Simulation summary

- orthorhombic MnFeCo20Ni2 in Amm2: PBEsol (remark: doubtful) volume 10.4 Å³/atom
- monoclinic Zn6S3SeTe2 in Cm: HSE06 calculated band gap 1.71 eV
- Pd7Sb in Fm-3m: PET-OMat-S (machine-learned potential) (remark: without LO-TO splitting) top optical phonon 211 cm-1
- PtCu15 in P-6m2: LDA (remark: doubtful: it includes the strain energy of another functional's geometry) energy of formation 0.00 eV/atom
- Nb3Mn in P4/nmm: PET-OMat-S (machine-learned potential) (remark: not the ground state) elastic constant C44 0.47 GPa, Poisson's ratio (Hill average) 0.469
- cubic neon (Ne) in Fm-3m: PET-OMat-S+D3(BJ) (machine-learned potential) volume 21.6 Å³/atom
- triclinic C12H10I2CdN2O4 in P-1: rVV10 hole mass (harmonic mean over directions) 0.740 m_e, shear modulus (Hill average) 5.61 GPa, Young's modulus (Hill average) 14.78 GPa, Poisson's ratio (Hill average) 0.317
- orthorhombic LiSb3O4F2 in Amm2: PBEsol lowest optical phonon at the zone centre (negative if imaginary) -108.9 cm⁻¹, mean electronic relative permittivity 4.250, long-wavelength refractive index (mean over directions) 2.062
- Ag3BiSe4 in Fmm2: r2SCAN density of states within about 0.4 eV of the Fermi level 0.559 states/eV per atom
- monoclinic ZrNb4 in C2/m: optB86b-vdW density of states within about 0.2 eV of the Fermi level 1.596 states/eV per atom
- orthorhombic PdFe2B in Cmcm: PBEsol volume 10.5 Å³/atom
- monoclinic Sr2MnWO6 in P21/c, +1.6% (100) biaxial strain: HSE06 (remark: not the ground state) calculated band gap 2.72 eV
- orthorhombic LaYIr2Zn in Pmmn, pressurized to 1.5 GPa: r2SCAN longest distance from Ir to its first shell of neighbours 3.082 Å, change in volume -1.244 %
- Ge2Si3C2 in R3m, at 4.5 GPa: LDA density of states within about 0.4 eV of the Fermi level 0.154 states/eV per atom
- orthorhombic Pt6Co5Si in Cmmm: HSE06 calculated band gap 0.00 eV
- orthorhombic AgSbO2 in Pma2: HSE06+D3(BJ) median energy of the optical transitions 6.033 eV